First-principles data

crystal & symmetry & case & functional & result & measured \\
\hline
ordered Al0.75In0.25Sb & #215 & - & B3PW91 & calculated E_gap 1.89 eV & - \\
ZnS & #156 & - & LC-ωPBE & calculated lowest direct band-gap energy E_dir 8.384 eV & ZnS (β, F-43m): band gap 3.6 eV (0 K) \\
Ti2IrCu5 & #21 & - & GGA-PBEsol & atomic volume 12.8 Å3/atom & - \\
HfZr2Se3Te3 & #156 & at a pressure of 1.5 GPa & rVV10 & atomic volume 27.4 Å3/atom & - \\